{"formula": "Mo(111): cyclo[C(CHCH2)CHCHCHCHCH]* → cyclo[C(CHCH)CHCHCHCHCH]* + H*", "xc": "harmonic transition-state theory on RPBE//rev-vdW-DF2", "base-10 logarithm of the forward reaction rate constant in s⁻¹ at 200 °C": 4.8, "base-10 logarithm of the forward reaction rate constant in s⁻¹ at 300 °C": 6.1, "base-10 logarithm of the forward reaction rate constant in s⁻¹ at 400 °C": 7.1, "log10 kb (s⁻¹ per site, unit coverages) at 300 °C": 5.9, "log10 of the reactive sticking probability at 300 °C": -2.4}
{"formula": "surface reaction cyclo[CCCCHCHCH](a) → CCHCHCHCC(a) on the Ru(10-15) facet", "xc": "harmonic transition-state theory on RPBE//rev-vdW-DF2", "remark": "no saddle, as the path falls straight to the products", "base-10 logarithm of the forward reaction rate constant in s⁻¹ at 200 °C": 7.9, "base-10 logarithm of the forward reaction rate constant in s⁻¹ at 300 °C": 8.8, "base-10 logarithm of the forward reaction rate constant in s⁻¹ at 400 °C": 9.4, "common logarithm of the rate constant of the back reaction in s⁻¹ at 300 °C": 0.9}
{"formula": "H-transfer step from adsorbed CH3CCH to the W(110) surface, CH3CCH* → CH2CCH* + H*", "xc": "harmonic transition-state theory on optB88-vdW//rev-vdW-DF2", "remark": "the same calculation in rev-vdW-DF2 missed its lab check on barriers", "base-10 logarithm of the forward reaction rate constant in s⁻¹ at 200 °C": 6.1, "base-10 logarithm of the forward reaction rate constant in s⁻¹ at 300 °C": 7.3, "base-10 logarithm of the forward reaction rate constant in s⁻¹ at 400 °C": 8.1, "log10 kb (s⁻¹ per site, unit coverages) at 300 °C": 7.8, "log10 of the reactive sticking probability at 300 °C": 0.0}
{"formula": "Co(acac)2 → Co(CH3C(O)CHC(CH2)O)(acac) + H (all species adsorbed on Co(0001))", "case": "acac: acetylacetonate", "xc": "harmonic transition-state theory on r2SCAN+rVV10//rev-vdW-DF2", "remark": "the same calculation in rev-vdW-DF2 missed its lab check on barriers; its magnetic state may differ from rev-vdW-DF2's; may be bound too weakly, as this method favours another spin; it probably has a faster way to split", "base-10 logarithm of the forward reaction rate constant in s⁻¹ at 200 °C": 9.9, "base-10 logarithm of the forward reaction rate constant in s⁻¹ at 300 °C": 10.4, "base-10 logarithm of the forward reaction rate constant in s⁻¹ at 400 °C": 10.7, "log10 kb (s⁻¹ per site, unit coverages) at 300 °C": 6.5, "log10 of the reactive sticking probability at 300 °C": 0.0}
{"formula": "reaction CHCH2CCCHCHC* + O* → CHCHCCCHCHC* + OH* on the Ir(211) surface", "xc": "harmonic transition-state theory on optB88-vdW//rev-vdW-DF2", "remark": "the same calculation in rev-vdW-DF2 missed its lab check on barriers", "common logarithm of the rate constant of the forward reaction in s⁻¹ per site, at 200 °C and unit coverages": 3.7, "common logarithm of the rate constant of the forward reaction in s⁻¹ per site, at 300 °C and unit coverages": 5.3, "common logarithm of the rate constant of the forward reaction in s⁻¹ per site, at 400 °C and unit coverages": 6.4, "log10 kb (s⁻¹ per site, unit coverages) at 300 °C": 3.7}
{"formula": "reaction Me-amd* → CH3NC(CH3)NCH2* + H* on Rh(111)", "case": "Me-amd: N,N'-dimethylacetamidinate", "xc": "harmonic transition-state theory on RPBE//rev-vdW-DF2", "base-10 logarithm of the forward reaction rate constant in s⁻¹ at 200 °C": 6.8, "base-10 logarithm of the forward reaction rate constant in s⁻¹ at 300 °C": 7.9, "base-10 logarithm of the forward reaction rate constant in s⁻¹ at 400 °C": 8.7, "log10 kb (s⁻¹ per site, unit coverages) at 300 °C": 6.1}
{"formula": "the reaction HI* → H* + I* on Al/Ni-terminated NiAl(110)", "xc": "harmonic transition-state theory on rev-vdW-DF2", "remark": "this method missed its lab check on barriers; no saddle, as the path falls straight to the products", "base-10 logarithm of the forward reaction rate constant in s⁻¹ at 200 °C": 12.3, "base-10 logarithm of the forward reaction rate constant in s⁻¹ at 300 °C": 12.3, "base-10 logarithm of the forward reaction rate constant in s⁻¹ at 400 °C": 12.3, "log10 kb (s⁻¹ per site, unit coverages) at 300 °C": 0.3, "log10 of the reactive sticking probability at 300 °C": 0.0}
{"formula": "reaction Ti(N(CH3)2)* + H* → Ti* + HN(CH3)2* on Al-terminated Al3Ti(110)", "xc": "harmonic transition-state theory on r2SCAN+rVV10//rev-vdW-DF2", "remark": "the same calculation in rev-vdW-DF2 missed its lab check on barriers; the program warned about an electronic state; may include the slab's own magnetism; a lower minimum lies just before the saddle", "common logarithm of the rate constant of the forward reaction in s⁻¹ per site, at 200 °C and unit coverages": -3.5, "common logarithm of the rate constant of the forward reaction in s⁻¹ per site, at 300 °C and unit coverages": -0.6, "common logarithm of the rate constant of the forward reaction in s⁻¹ per site, at 400 °C and unit coverages": 1.4}
{"formula": "B2* → 2 B* on Si-terminated tetragonal WSi2(112)", "xc": "harmonic transition-state theory on r2SCAN+rVV10//rev-vdW-DF2", "remark": "the same calculation in rev-vdW-DF2 missed its lab check on barriers; the surface itself rearranges; the barrier may be too low, as DFT didn't follow the whole path", "base-10 logarithm of the forward reaction rate constant in s⁻¹ at 200 °C": -5.0, "base-10 logarithm of the forward reaction rate constant in s⁻¹ at 300 °C": -1.8, "base-10 logarithm of the forward reaction rate constant in s⁻¹ at 400 °C": 0.4}
{"formula": "splitting of surface-bound SiClF3 into surface-bound SiClF2 and one fluorine adatom on the nickel/silicon-terminated (010) face of NiSi (b the shortest axis, c the longest)", "xc": "harmonic transition-state theory on optB88-vdW//rev-vdW-DF2", "remark": "the same calculation in rev-vdW-DF2 missed its lab check on barriers", "base-10 logarithm of the forward reaction rate constant in s⁻¹ at 200 °C": 4.1, "base-10 logarithm of the forward reaction rate constant in s⁻¹ at 300 °C": 5.5, "base-10 logarithm of the forward reaction rate constant in s⁻¹ at 400 °C": 6.5, "log10 kb (s⁻¹ per site, unit coverages) at 300 °C": -1.2, "log10 of the reactive sticking probability at 300 °C": -7.5}
{"formula": "the reaction CH3N(CH2)CH3* → CH3N(CH2)CH2* + H* on Al/Sc-terminated Al3Sc(111)", "xc": "harmonic transition-state theory on optB88-vdW//rev-vdW-DF2", "remark": "the same calculation in rev-vdW-DF2 missed its lab check on barriers", "base-10 logarithm of the forward reaction rate constant in s⁻¹ at 200 °C": 1.0, "base-10 logarithm of the forward reaction rate constant in s⁻¹ at 300 °C": 3.1, "base-10 logarithm of the forward reaction rate constant in s⁻¹ at 400 °C": 4.6, "log10 kb (s⁻¹ per site, unit coverages) at 300 °C": 1.4}
{"formula": "AlH2F* → AlH2* + F* on the Al-terminated RuAl(100) surface", "xc": "harmonic transition-state theory on rev-vdW-DF2", "remark": "this method missed its lab check on barriers", "base-10 logarithm of the forward reaction rate constant in s⁻¹ at 200 °C": 5.0, "base-10 logarithm of the forward reaction rate constant in s⁻¹ at 300 °C": 6.4, "base-10 logarithm of the forward reaction rate constant in s⁻¹ at 400 °C": 7.3, "log10 kb (s⁻¹ per site, unit coverages) at 300 °C": 8.3, "log10 of the reactive sticking probability at 300 °C": 0.0}
{"formula": "the reaction CH2N* → HCN* + H* on Si-terminated ZrSi2(021) (axes c < a < b)", "xc": "harmonic transition-state theory on r2SCAN+rVV10//rev-vdW-DF2", "remark": "the same calculation in rev-vdW-DF2 missed its lab check on barriers", "base-10 logarithm of the forward reaction rate constant in s⁻¹ at 200 °C": 2.1, "base-10 logarithm of the forward reaction rate constant in s⁻¹ at 300 °C": 3.9, "base-10 logarithm of the forward reaction rate constant in s⁻¹ at 400 °C": 5.3, "log10 kb (s⁻¹ per site, unit coverages) at 300 °C": 3.9}
{"formula": "HCl_ad → Cl_ad + H_ad on MoSi2(112) (tetragonal, Si termination, preadsorbed O at 14.5 nm⁻²)", "case": "slab cell with a surface area of 1.24 nm²", "xc": "harmonic transition-state theory on r2SCAN+rVV10//rev-vdW-DF2", "remark": "the same calculation in rev-vdW-DF2 missed its lab check on clean surfaces' barriers; the surface itself rearranges; the layer has a lower arrangement that the search missed; the layer rearranges into a higher form than its reference, and a lower one may exist; may include a further rebuilding of the surface", "base-10 logarithm of the forward reaction rate constant in s⁻¹ at 200 °C": 4.7, "base-10 logarithm of the forward reaction rate constant in s⁻¹ at 300 °C": 5.8, "base-10 logarithm of the forward reaction rate constant in s⁻¹ at 400 °C": 6.6}
{"formula": "surface reaction Mo(NH3)F3(ads) → Mo(NH3)F2(ads) + F(ads) on the Mo/N-terminated (001) plane of β-Mo2N", "xc": "harmonic transition-state theory on RPBE//rev-vdW-DF2", "base-10 logarithm of the forward reaction rate constant in s⁻¹ at 200 °C": 9.6, "base-10 logarithm of the forward reaction rate constant in s⁻¹ at 300 °C": 10.1, "base-10 logarithm of the forward reaction rate constant in s⁻¹ at 400 °C": 10.5, "log10 kb (s⁻¹ per site, unit coverages) at 300 °C": 8.6}
{"formula": "SiH2F2* → SiHF2* + H* on the Si-terminated TaSi2(10-12) surface", "xc": "harmonic transition-state theory on optB88-vdW//rev-vdW-DF2", "remark": "the same calculation in rev-vdW-DF2 missed its lab check on barriers", "base-10 logarithm of the forward reaction rate constant in s⁻¹ at 200 °C": 12.5, "base-10 logarithm of the forward reaction rate constant in s⁻¹ at 300 °C": 12.7, "base-10 logarithm of the forward reaction rate constant in s⁻¹ at 400 °C": 12.8, "log10 kb (s⁻¹ per site, unit coverages) at 300 °C": 10.3, "log10 of the reactive sticking probability at 300 °C": 0.0}